| formula | space group | system | theory | result |
|---|---|---|---|---|
| Zn2Cr3AlSe8 | R-3m | neutral Se vacancy (next to 1 Al, 2 Cr and 1 Zn), 28-atom cell | PBEsol+DMFT | largest lasting moment of a d shell in the paramagnet 3.988 μB; largest instantaneous moment of a d shell 4.090 μB |
| WO3 (tungstia) | P4/nmm | - | DFT-r2SCAN | shear modulus (Hill average) 99.88 GPa; Young's modulus (Hill average) 252.1 GPa; elastic constant C11 361.6 GPa; elastic constant C12 207.5 GPa; elastic constant C13 94.31 GPa; elastic constant C33 200.0 GPa |
| Au2SbTe(11-20) slab | R-3m | 6.1 Å thick | mTASK | work function 4.05 eV |
| La2Au4Ga3Sb (lanthanum gold gallium antimonide) | P-4m2 | Ga_i⁰, periodic cell with 30 atoms | DFT-r2SCAN | density of states within about 0.4 eV of the Fermi level 0.427 states/eV per atom |